Compound & Space group & Case & Theory & Remark & Result \\
\hline
ScGaAl$_2$O$_6$(10$\bar{1}$0) surface & P$\bar{3}$m1 & slab thickness = 5.4 Å & PBEsol & - & theoretical band gap 2.23 eV \\
MnFe4 & Fmmm & - & HSEsol & - & magnetic moment per atom 2.47 μB/atom \\
Zr$_2$AlN(11$\bar{2}$0) surface & R$\bar{3}$m & slab thickness = 6.4 Å & r2SCAN+rVV10 & - & E$_{surf}$ 2.10 J/m2 \\
In$_3$Ga$_2$PSb$_4$ & Imm2 & - & PET-OMAD-S (machine-learned potential) & - & formation energy from the elements -0.09 eV/atom \\
Cu$_4$Zn$_2$Ge$_2$S$_4$Te$_3$Se & P1 & - & PET-OMAD-S (machine-learned potential) & - & transverse acoustic velocity v$_T$ in polycrystalline form 2.280 km/s; elastic Debye temperature θ$_D$ 273.5 K \\
CoNi2Cu3Al6 & Cmmm & - & MS-PBEl & - & DOS within ~0.4 eV of E$_F$ 0.275 states/eV per atom; spin polarization ratio near the Fermi energy -10.30 %; maximum site-projected spin moment 0.883 Bohr magnetons \\
W$_4$Ag & I4/m & substitutional Au on the Ag site (Au$_\text{Ag}$), 1 out of 5 & HSE06 & - & ΔE$_{sub}$ -0.83 eV \\
PbCdBr2I2 & C2/m & neutral Pb vacancy, 36-atom cell, from the pure elements & rVV10 & doubtful & ΔE$_f$ 3.79 eV \\
VMn$_3$Se$_6$ & R3 & substitutional Ti on the Mn site (Ti$_\text{Mn}$) (site 2 of 3), 1 out of 9 & HSE03 & not the ground state & net spin magnetic moment per cell 39.06 Bohr magnetons; maximum site-projected spin moment 4.157 Bohr magnetons \\
ZrSnS$_4$ & P1 & substitutional Bi on the Sn site (Bi$_\text{Sn}$) (site 1 of 2), 1 out of 4 & r2SCAN+D3(BJ)-ATM & - & ΔE$_{sub}$ 1.09 eV \\
NiAl6 & R-3 & (0001) surface, 11.2 Å film & r2SCAN+rVV10 & - & vacuum work function 4.06 eV \\
HfNb$_3$V$_2$N$_6$ & P3m1 & neutral vacant vanadium site (Va$_\text{V}$) (site 1 of 2), 48-atom simulation cell & r2SCAN & - & DOS within ~0.4 eV of E$_F$ 0.358 states/eV per atom \\
KLaZr$_2$O$_6$ & I$\bar{4}$2m & - & r2SCAN & - & formation energy from the elements -3.53 eV/atom \\
TiCoAs & Pnma & (010) surface, 5.5 Å film & HSE06 & - & theoretical band gap 0.00 eV \\
Mg$_3$La$_2$YAg$_3$ & Amm2 & - & BEEF-vdW & doubtful & formation energy referenced to the P$\bar{6}$2m phases of MgLaAg and MgYAg 6.991 meV atom⁻¹ \\
V7Co6 & R-3m & (10-11) surface, 4.0 Å film & MACE-MPA-0 (machine-learned potential) & - & E$_{surf}$ 2.70 J/m2 \\